[optB88-vdW] W2Ru5Ir [Amm2]: electronic DOS in a window of about ±0.2 eV centered on the Fermi energy = 0.889 states/eV per atom